Formula & Space group & Case & Method & Remark & Result \\
\hline
CaLa2SnN & P2/m & C substituting for N, 1 in 6 & r2SCAN+D3(BJ)-ATM & - & density of states within about 0.4 eV of the Fermi level 0.406 states/eV per atom \\
Ti3Nb3Ir2 & No. 25 & neutral Ir vacancy (V_{Ir}) (site 1 of 2), 32-atom cell & r2SCAN+D3(BJ) & - & density of states within about 0.4 eV of the Fermi level 0.872 states/eV per atom \\
MgRuFeP2 & No. 119 & neutral Fe on the Mg site (Fe_{Mg}), 25-atom cell & r2SCAN & doubtful & density of states within about 0.4 eV of the Fermi level 0.462 states/eV per atom; spin polarisation near the Fermi level -10.32 %; net spin moment of the cell 5.355 μB; largest spin moment on one atom 3.384 μB \\
HfTi3N & No. 31 & - & HISS & - & density of states within about 0.4 eV of the Fermi level 0.379 states/eV per atom \\
Zr2Ti3CrN6 & Amm2 & - & r2SCAN & - & density of states within about 0.4 eV of the Fermi level 0.357 states/eV per atom; spin polarisation near the Fermi level -2.84 %; largest spin moment on one atom 2.852 μB \\
CV2 & No. 164 & F substituting for C (F_{C}), 1 in 9 & HSE06 & - & density of states within about 0.4 eV of the Fermi level 0.477 states/eV per atom \\
ordered Ga0.75Al0.25Sb & No. 23 & In substituting for Ga (In_{Ga}) (site 2 of 2), 1 in 9 & r2SCAN & - & density of states within about 0.4 eV of the Fermi level 0.360 states/eV per atom \\
YGe & No. 62 & - & HSE06 & - & density of states within about 0.4 eV of the Fermi level 0.369 states/eV per atom \\
PtNiSb4 & P2/m & - & PBEsol & - & density of states within about 0.4 eV of the Fermi level 0.363 states/eV per atom \\
MgPt3 & I4/mmm & neutral Mg vacancy, 32-atom cell & r2SCAN & - & density of states within about 0.4 eV of the Fermi level 0.707 states/eV per atom \\
Mg14CrGa & No. 187 & neutral H in an interstitial position (H_{i}), 32-atom cell & optB88-vdW & - & density of states within about 0.4 eV of the Fermi level 0.387 states/eV per atom; spin polarisation near the Fermi level -10.49 %; net spin moment of the cell 7.447 μB; largest spin moment on one atom 4.045 μB \\
dititanium carbide & No. 141 & Ta substituting for Ti (Ta_{Ti}), 1 in 16 & PBEsol & - & density of states within about 0.4 eV of the Fermi level 0.532 states/eV per atom \\
Ta2W4Mo & No. 166 & neutral H in an interstitial position (H_{i}), 28-atom cell & PBEsol & - & density of states within about 0.4 eV of the Fermi level 0.390 states/eV per atom \\
Mg14GaSn & P4/mmm & neutral O interstitial, 32-atom cell & r2SCAN & - & density of states within about 0.4 eV of the Fermi level 0.365 states/eV per atom \\
Y4SnBi2 & No. 122 & Al substituting for Sn (Al_{Sn}), 1 in 4 & r2SCAN+SOC & - & density of states within about 0.4 eV of the Fermi level 0.837 states/eV per atom \\
Au2Ag & No. 62 & neutral Au vacancy (V_{Au}) (site 2 of 2), 24-atom cell & HSE06 & - & density of states within about 0.4 eV of the Fermi level 0.223 states/eV per atom \\